First-principles data

diffusion of the pair of substitutional Mo and a vacancy on Al sites along the Σ5 (210)[001] symmetric tilt grain boundary in L12 Al3Sc
functional: r²SCAN
remark: not checked against measurements
diffusion barrier along [001]: 1.50 eV
diffusion barrier along [1-20]: 1.93 eV
minimum migration barrier over directions, relative to the bulk value: -0.54 eV
migration barrier in the easiest direction minus the bulk's, plus the segregation energy: -1.89 eV

c-boron nitride, interstitial germanium diffusion, path: the lowest for long-range travel, charge +2
functional: GGA-PBEsol
remark: not checked against measurements
activation barrier for hopping: 4.55 eV

MoP [P-6m2], Fe migration by the interstitial mechanism
functional: RPBE on r²SCAN geometries
remark: not checked against measurements
diffusion barrier along [001]: 1.53 eV
migration barrier in all three dimensions: 2.82 eV
solution energy at the highest saddle point, relative to bulk Fe: 4.63 eV

PtAl2 (platinum dialuminide) [No. 225], lanthanum diffusing by the vacancy mechanism, substituting for Al, as a complex with a vacant Al site
functional: optB86b-vdW on r²SCAN geometries
remark: not checked against measurements; activation energies built on it missed their lab check
migration barrier in all three dimensions: 1.48 eV

Mo3Si (trimolybdenum silicide) [No. 223], interstitial rhenium diffusion
functional: r²SCAN
remark: not checked against measurements
migration barrier in all three dimensions: 1.52 eV
solution energy at the highest saddle point, relative to bulk Re: 8.89 eV
relative energy of the true interstitial configuration, referenced to the most stable configuration with the atom on a host site: 0.41 eV
migration barrier for purely interstitial diffusion, without occupying a host lattice site: 1.11 eV

TiSi2 (titanium disilicide) [No. 63], platinum diffusing by the vacancy mechanism, on the Si site, paired with a V_Si, axes a < c < b
functional: r²SCAN
remark: not checked against measurements; activation energies built on it missed their lab check
activation energy for migration within the (010) plane: 1.37 eV
E_m (3D), upper bound: 2.61 eV
peak energy of the highest impurity–vacancy exchange step, measured from the most strongly bound impurity–vacancy pair: 1.37 eV

diffusion of the pair of substitutional Ta and a vacancy on Al sites along the coincidence interface of Al3Sc(111) with O-terminated α-quartz SiO2(0001), 3:4 supercell match, relative rotation 30°, with the strain (1.7% and 1.7%) applied to SiO2
functional: GGA-PBEsol
remark: the same calculation in r2SCAN missed its lab check; an idealized interface; a lower structure may exist
diffusion barrier along [10-1]: 3.18 eV
diffusion barrier along [-12-1]: 3.18 eV
minimum migration barrier over directions, relative to the bulk value: 1.68 eV
migration barrier in the easiest direction minus the bulk's, plus the segregation energy: -0.41 eV

Hf (hafnium metal) [No. 194], chromium diffusing by the vacancy mechanism, substituting for Hf, as a complex with a vacant Hf site
functional: RPBE on r²SCAN geometries
remark: not checked against measurements
activation energy for migration within the (001) plane: 0.75 eV
E_m (3D), upper bound: 0.78 eV
peak energy of the highest impurity–vacancy exchange step, measured from the most strongly bound impurity–vacancy pair: 0.75 eV
E_b(solute–vacancy), with E_b > 0 for attraction: -0.02 eV

monoclinic zirconium(IV) oxide, interstitial iron diffusion, path: the lowest for long-range travel within one plane, charge 0
functional: HSE
remark: not checked against measurements
activation barrier for hopping: 2.37 eV
activation volume for migration (positive when the barrier increases with pressure): 6.8 Å³

ZrSi2 [Cmcm], Pd migration by the vacancy mechanism, on Zr's site, paired with a vacancy of Zr, axes c < a < b
functional: optB86b-vdW on r²SCAN geometries
remark: not checked against measurements; activation energies built on it missed their lab check
diffusion barrier along [100]: 3.41 eV
upper-bound migration barrier for diffusion in the (010) plane: 3.71 eV
peak energy of the highest impurity–vacancy exchange step, measured from the most strongly bound impurity–vacancy pair: 3.41 eV

NbSi2 (niobium disilicide) [No. 180], interstitial copper diffusion
functional: optB86b-vdW on r²SCAN geometries
remark: not checked against measurements
diffusion barrier along [100]: 1.46 eV
migration barrier in all three dimensions: 1.74 eV
solution energy at the highest saddle point, relative to bulk Cu: 3.59 eV

WC (tungsten monocarbide) [No. 187], interstitial rhenium diffusion
functional: optB86b-vdW on r²SCAN geometries
remark: not checked against measurements
activation energy for migration within the (001) plane: 1.76 eV
E_m (3D), upper bound: 3.97 eV
solution energy at the highest saddle point, relative to bulk Re: 13.11 eV

W2C [P-31m], Ta migration by the vacancy mechanism, on W's site, paired with a vacancy of W
functional: r²SCAN
remark: not checked against measurements; activation energies built on it missed their lab check
diffusion barrier along [001]: 3.07 eV
E_m (3D), upper bound: 3.13 eV
peak energy of the highest impurity–vacancy exchange step, measured from the most strongly bound impurity–vacancy pair: 2.55 eV

cubic BAs [F-43m], Mn migration by the interstitial mechanism, path: the lowest for long-range travel, charge +1
functional: GGA-PBEsol
remark: not checked against measurements
activation barrier for hopping: 1.72 eV
activation volume for migration (positive when the barrier increases with pressure): 5.9 Å³
dE_m/dε for in-plane biaxial strain, (001) plane (ε > 0 in tension, min. over orientations): -83 meV/%
strain derivative of the migration barrier for biaxial strain in the (001) plane (tensile positive), maximum over orientations: -73 meV/%
(∂E_m/∂ε)_min over orientations, uniaxial stress along [110], tension positive: -100 meV/%
largest (most positive) strain coefficient of the migration energy among orientations, under uniaxial tension along [110]: 27 meV/%

Al3Ir [P63/mmc], Ir vacancy
functional: r²SCAN
remark: this method missed its lab check on diffusion in compounds; its lowest form is Al vacancy plus Al on Ir's site; a lower path may exist; may depend on the cell's size; may not be converged with the cell's size; uses lower magnetic states in which it wasn't relaxed; the crystal distorts easily, so it may depend on the cell
migration barrier in the basal plane: 3.27 eV
E_TS for migration within the ab plane, with the unreconstructed defect as the energy zero: 3.22 eV
migration energy along the c axis: 3.41 eV
E_m (∥ c) from the lowest metastable minimum on the path: 3.29 eV
E_sp − E_unrec (∥ c), saddle point minus unreconstructed defect: 3.36 eV

MoC [P-6m2], Li migration by the interstitial mechanism
functional: RPBE on r²SCAN geometries
remark: not checked against measurements
activation energy for migration within the (001) plane: 3.51 eV
E_m (3D), upper bound: 4.44 eV
solution energy at the highest saddle point, relative to bulk Li: 6.01 eV

RhAl [Pm-3m], Ni migration by the vacancy mechanism, on Al's site, paired with a vacancy of Al
functional: RPBE on r²SCAN geometries
remark: not checked against measurements; activation energies built on it missed their lab check
migration barrier in all three dimensions: 2.56 eV
peak energy of the highest impurity–vacancy exchange step, measured from the most strongly bound impurity–vacancy pair: 2.56 eV

diffusion of the interstitial O along the coincidence interface of Si-terminated CoSi2(111) with β-Si3N4(0001), 4:1 supercell match, relative rotation 0°, with the strain (-1.2% and -1.2%) applied to Si3N4
functional: r²SCAN
remark: this method missed its lab check; an idealized interface; depends on the coverage, as the cell is narrow
diffusion barrier along [-101]: 2.95 eV
diffusion barrier along [1-21]: 2.95 eV
minimum migration barrier over directions, relative to the bulk value: 1.80 eV
migration barrier in the easiest direction minus the bulk's, plus the segregation energy: -0.57 eV

RuTi [Pm-3m], Pd migration by the vacancy mechanism, on Ti's site, paired with a vacancy of Ti
functional: optB86b-vdW on r²SCAN geometries
remark: not checked against measurements; an upper bound; activation energies built on it missed their lab check
migration barrier in all three dimensions: 2.55 eV
peak energy of the highest impurity–vacancy exchange step, measured from the most strongly bound impurity–vacancy pair: 2.55 eV

TiTaN2 [I41/amd], Be migration by the vacancy mechanism, an ordered alloy, on N's site, paired with a vacancy of N
functional: PBEsol on r²SCAN geometries
remark: not checked against measurements; activation energies built on it missed their lab check
diffusion barrier along [010]: 2.62 eV
E_m (3D), upper bound: 3.04 eV
peak energy of the highest impurity–vacancy exchange step, measured from the most strongly bound impurity–vacancy pair: 1.94 eV

Ti3SiC2 [P63/mmc], Mg migration by the interstitial mechanism
functional: RPBE on r²SCAN geometries
remark: not checked against measurements; a lower, disordered structure isn't counted
activation energy for migration within the (001) plane: 0.18 eV
solution energy at the highest saddle point, relative to bulk Mg: 2.63 eV

VN (vanadium(III) nitride) [No. 187], manganese diffusing by the vacancy mechanism, substituting for N, as a complex with a vacant N site
functional: optB86b-vdW on r²SCAN geometries
remark: not checked against measurements; a lower path may be missing; activation energies built on it missed their lab check
activation energy for migration within the (001) plane: 3.20 eV
E_m (3D), upper bound: 4.16 eV
peak energy of the highest impurity–vacancy exchange step, measured from the most strongly bound impurity–vacancy pair: 1.62 eV

V2AlC (vanadium aluminium carbide) [No. 194], interstitial zinc diffusion
functional: PBEsol on r²SCAN geometries
remark: not checked against measurements
activation energy for migration within the (001) plane: 0.46 eV
E_m (3D), upper bound: 7.05 eV
solution energy at the highest saddle point, relative to bulk Zn: 3.22 eV

diffusion of the pair of substitutional As and a vacancy on Si sites along the (211) twin boundary in C11b MoSi2
functional: r²SCAN
remark: not checked against measurements
diffusion barrier along [1-20]: 1.50 eV
diffusion barrier along [21-5]: 1.50 eV
minimum migration barrier over directions, relative to the bulk value: 0.59 eV